With PBE+D3(BJ), we obtain for an isolated sheet of 1T-SnSSe (1-layer) a cleavage energy E$_{cl}$ of 0.34 J/m^2. With LDA, we obtain for an isolated sheet of 2H-WS$_2$ in P6$_3$/mmc (layer count 4) a cleavage energy E$_{cl}$ of 0.34 J/m^2.